First-principles data

Within PBEsol, Ni4In in P-6m2 (on the lattice of Cu4In) is found to have an average nearest-neighbor distance ⟨d_NN⟩ of 2.573 Å and an avg. NN distance at the Ni site (12 neighbors) of 2.674 Å.

monoclinic WMoO6 in #11 (-1.5% equibiaxial strain in (001), other strain components zero) was studied in PBEsol, where its average nearest-neighbor distance ⟨d_NN⟩ equals 1.811 Å, its shortest O nearest-neighbour distance equals 1.718 Å and its longest O bond length in the first coordination shell equals 1.887 Å.

Within rev-vdW-DF2, rhombohedral SnPbSeTe in #160 (-3.6% strain along the [0001] axis, no transverse cell relaxation) is found to have an average nearest-neighbor distance ⟨d_NN⟩ of 3.049 Å, a shortest Sn nearest-neighbour distance of 2.996 Å and a longest Sn bond length in the first coordination shell of 3.141 Å.

cubic Hg2Nb2O7 in #227 (+1% equibiaxial strain in (001), other strain components zero) was studied in PBEsol, where its average nearest-neighbor distance ⟨d_NN⟩ equals 2.059 Å, its shortest Nb nearest-neighbour distance equals 1.975 Å and its longest Nb bond length in the first coordination shell equals 1.984 Å.